First-principles data

We ran transition-state theory on rev-vdW-DF2//r2SCAN+rVV10 on the etch step (*O)3SiF + HF(g) + HF(g) → (*O)2SiF2 + *OH + HF(g) (HF breaking the Si-O back bond, with a second HF as the proton's relay) on amorphous SiO2 with a free OH density of 1.4 nm⁻² (Si site, starting coordination 1 F (1.58 Å) + 3 O (1.63, 1.63, 1.65 Å), rupture of the 1.65 Å bond, lateral cell area 1.45 nm²) (remark: r2SCAN+rVV10 missed its lab check on barriers; a lower adsorbed state, with the proton already passed, may exist; a lower path may exist; one patch of a glass that a learned potential made; one site of one small amorphous model; other bonds change too; the surface is metastable, as it has a lower form) and found that its log base 10 of the per-second reaction rate constant of the adsorbed species at 25 °C is -2.9, its log base 10 of the per-second reaction rate constant of the adsorbed species at 250 °C is 3.6 and its log base 10 of the per-second reaction rate constant of the adsorbed species at 600 °C is 7.1. When the reaction AsH3(g) → AsH2* + H* (dissociative adsorption) at the two atoms of the upper terrace's last dimer (bare Si and bare Si) on clean vicinal Si(001)-2×1 with rebonded SB steps (4.73 nm² surface cell) is calculated with transition-state theory on rev-vdW-DF2//r2SCAN+rVV10 (remark: r2SCAN+rVV10 missed its lab check on barriers; the steps were kept buckled, though a level form with spins is lower in some methods), the log10[k(800 °C)/s⁻¹], starting from the adsorbed state is 10.6 and the log10[k(1000 °C)/s⁻¹], starting from the adsorbed state is 11.0. We ran transition-state theory on ωB97M-V//r2SCAN+rVV10 with a CCSD(T) cluster correction on the reaction GeH2(g) + Cl* → GeH2Cl* (insertion in a surface bond) at a surface Ge atom next to Si on Cl-covered Si(001)-2×1 (2.36 nm² cell) (remark: not checked against measurements; a barrierless path may exist) and found that its log10[k(800 °C)/s⁻¹], starting from the adsorbed state is 11.7 and its log10[k(1000 °C)/s⁻¹], starting from the adsorbed state is 11.8.